We ran a calculation of the electrons' pair interaction (RPA screening on LDA's bands, with Morel-Anderson retardation) on Pt4Pd3Ti [#139] and found that its Coulomb repulsion μ* for phonons of 25 meV is 0.21.
When Y3Pd [Pnma] is calculated with a calculation of the electrons' pair interaction (RPA screening on LDA's bands, with Morel-Anderson retardation), the Coulomb repulsion μ* for phonons of 25 meV is 0.15.